Simulation summary

We ran rev-vdW-DF2 on the surface reaction Si2Cl6(a) → 2 SiCl3(a) on Si-terminated NbSi2 (10-12) precovered with 3.9 Si per square nanometre (slab area 1.53 × 10⁻¹⁴ cm² per cell) (remark: the search may have missed a lower arrangement of the layer; DFT didn't follow the whole path) and found that its d_TS(Si–Si) of the breaking bond is 2.41 Å, its magnitude of the imaginary frequency at the transition state in the rigid-slab approximation is 39 cm⁻¹, its net atomic Bader charges summed over the adsorbate in the transition state is -0.46 e and its zero-point energy contribution to the forward activation barrier is -0.03 eV.